Task: estimate the r2SCAN meta-GGA result for Pt₂LaSb₂ [P2₁/m, monoclinic].
Answer: modulus of elasticity in shear 30.5 GPa, tensile modulus 84.1 GPa, transverse contraction ratio 0.38, mass density 11.1 g/cm3, B 115 GPa and AU 0.27

Q: What does r2SCAN+U give for Al₂NiGeO₆ [R3, rhombohedral]?
A: The modulus of elasticity in shear is 134 GPa, the tensile modulus is 338 GPa, the transverse contraction ratio is 0.26, the mass density is 5.18 g/cm3, the B is 237 GPa and the AU is 0.14.